Simulation summary

| Compound | Space group | Method | Remark | ΔH_mix relative to Pb3CdS4 (Pmmm) and Pb3CdTe4 (Pmmm) [meV/atom] |
|---|---|---|---|---|
| Pb3CdTe2S2 | Pmmm | r2SCAN+rVV10+SOC | doubtful: the cell and its end members may not have kept one structure | 112.0 |